Within hybrid DFT (HSE06), Y2FeGa6 in Fm-3m, cubic is found to have an electronic density of states near the Fermi level (within about 0.4 eV) of 0.300 states/eV per atom, a spin polarisation near the Fermi level of 0.74 % and a maximum spin magnetic moment on a single atom of 2.907 Bohr magnetons.

The neutral Vac_Fe defect (next to 4 Ni, 4 Pd and 4 Pt) in Fe2Pt2PdNi3 in P4mm, tetragonal (32-atom supercell, elemental reference states) was studied in rev-vdW-DF2 (remark: doubtful: it includes the strain energy of another functional's geometry), where its defect formation enthalpy ΔHf equals 1.1 eV.

The neutral Vac_Na defect (site 2 of 2) in KNa2BiBr6 in R3, rhombohedral (30-atom supercell, elemental reference states) was studied in DFT (r2SCAN), where its defect formation enthalpy ΔHf equals 4.5 eV.

Within r2SCAN+D3(BJ)-ATM, MgZn3Sn2O8 in C2/m, monoclinic is found to have a calculated largest energy gap near the Fermi level of 1.879 eV and a calculated gap between the highest occupied and lowest unoccupied levels of 1.879 eV.

Within EAM (force field), TiTaCo2 in P4/mmm, tetragonal is found to have a minimum optical phonon frequency ω_min at the Γ point (imaginary modes negative) of 138.7 cm^-1.

Within DFT (r2SCAN), the (110) surface of ScFeIrRh in F-43m (4.4 Å film) (remark: doubtful) is found to have a workfunction of 4.0 eV.

Within DFT (PBEsol), Ru5Sn7 in I4mm is found to have a single-crystal elastic constant C44 of 52.83 GPa and a ν (Hill average) of 0.329.

the Co5Ni2(001) surface in C2/m, monoclinic (5.4 Å thick) was studied in AM05, where its net magnetization equals 1.5 μ_B/atom.

Within hybrid DFT (HSE06), the (110) surface of ZrGe in Pnma (6.8 Å film) is found to have a calculated band gap of 0.0 eV. In the lab, bulk ZrGe (Pnma) shows a band gap of 0 eV (metallic, no gap).

Within hybrid DFT (HSE06), the (11-20) surface of ZnMoF6 in R-3 (13.0 Å film) is found to have a calculated band gap of 1.4 eV.

CoIrPt2Si2 in P-4m2, tetragonal was studied in rSCAN, where its electronic density of states near the Fermi level (within about 0.4 eV) equals 0.690 states/eV per atom.

W4Cr5 in I4/mmm, tetragonal was studied in MACE-MPA-0 (machine-learned potential), where its cell volume per atom equals 14 Å3/atom.